At the DFT-r2SCAN level, AuSc3O6 (P-1) (at 300 K) shows a κL along a in a single 100 nm grain of 5.9 W/mK, a lattice thermal conductivity along the b axis within a single 100 nm grain of 5.2 W/mK and a c-axis κph within one 100 nm crystallite of 3.9 W/mK. According to DFT-r2SCAN, BiAlNi₂Hf₂ (#122) has a highest LO frequency of the IR-active modes of 315 1/cm. According to DFT-r2SCAN, Bi₂HoO₄I (#123) (absolute temperature 600 K) has a 50% thermal conductivity accumulation frequency of 63 1/cm and a 90% thermal conductivity accumulation frequency of 310 1/cm. According to HSE06 + SOC, holes in the valence band of RuNa₃H₇ (#136) (remark: The holes are so heavy that they may hop rather than move in bands, which the calculation assumes) has a Seebeck coefficient α for a doping density of 1e+18/cm³ at 900 K of 905 μV K⁻¹, a Seebeck coefficient α for a doping density of 1e+19/cm³ at 900 K of 706 μV K⁻¹, a Seebeck coefficient α for a doping density of 1e+20/cm³ at 900 K of 508 μV K⁻¹ and a Seebeck coefficient α for a doping density of 1e+21/cm³ at 900 K of 308 μV K⁻¹.